formula & case & method & remark & areal density of contacts from the film's O to the electrode's W [per nm²] & shortest length of contacts from the film's O to the electrode's W [Å] & mean length of contacts from the film's O to the electrode's W [Å] & areal density of contacts from the film's Zr to the electrode's W [per nm²] & shortest length of contacts from the film's Zr to the electrode's W [Å] & mean length of contacts from the film's Zr to the electrode's W [Å] \\
\hline
orthorhombic (Pca2_1) ZrO$_{2}$(001) ferroelectric capacitor with W(110) electrodes at zero bias & 8 cation planes thick, bcc W strained to fit the film, abrupt single-domain model, polarization counted from cubic fluorite, with 1/2 N added for each outermost cation at its top interface, polarized away from the top interface, at the interface that the polarization points toward & r2SCAN+rVV10 & not checked against measurements & 8.8 & 2.00 & 2.08 & 28.8 & 2.83 & 3.25 \\